Calculated properties

formula, space group, case, method, result
tetragonal Cu2LiS4V, P-42m, -, DFT-HSE06, calculated smallest direct gap 2.11 eV
tetragonal AlPt4Zn3, I4/mmm, -, DFT-r2SCAN, enthalpy of formation -0.7 eV atom⁻¹
monoclinic CoKMn2O6, C2/m, -, r²SCAN+U, largest atom-resolved magnetic moment 2.58 μB; spontaneous magnetization 0.00 T; energy change from FM to the most stable non-FM ordering -9 meV per magnetic atom
Pt6AlSn, Fm-3m, -, "r²SCAN, with independent particles", k_film(193 nm) 1.70; film RI at 193 nm 2.07
monoclinic FrNb3O8, P2_1/m, -, DFT-HSE06, mean atomic volume 18 Å^3/atom
orthorhombic Ga4KO8Rb3, P2_12_12_1, -, r²SCAN+rVV10, enthalpy of formation -2.1 eV atom⁻¹
Ca2Hf2N3, R-3m, -, optB86b-vdW, mean atomic volume 15 Å^3/atom
tetragonal AlAsBe4Se4, I-4, -, DFT-r2SCAN, bulk elastic modulus 75 GPa
orthorhombic ordered Rb0.5Na0.5N3, Pnma, -, r²SCAN+rVV10, ρ 2.10 g/cc; energy above the convex hull of competing phases 58 meV/atom; cohesion energy 3.99 eV atom⁻¹
MgRuN2, Pna21, (110) surface, DFT-r2SCAN, specific surface energy 1.1 J/m²
rhombohedral In6O12W, R-3, temperature: 300, "Boltzmann equation in PET-MAD, on a structure that the potential relaxed and DFT didn't", "isotropic average of the lattice thermal conductivity κ_l at 300 K from MLP-based BTE calculations 2.99 W/mK; lattice thermal conductivity along the most conductive direction at 300 K from the Boltzmann transport equation with a machine-learned potential 3.91 W/mK; κ_L along the lowest-κ direction at 300 K (MLIP, BTE) 2.53 W/mK; lattice thermal conductivity anisotropy ratio κ_max/κ_min at 300 K (BTE, machine-learned potential) 1.54; mean phonon thermal conductivity κ_ph at 300 K for isotopically pure material (Boltzmann transport, machine-learned force field) 2.99 W/mK; average phonon linewidth-to-frequency ratio at 300 K from the Boltzmann transport equation with a machine-learned interatomic potential 3.95 %"
HfTiNb2O6N2, P-1, -, DFT-r2SCAN, enthalpy of formation -2.7 eV atom⁻¹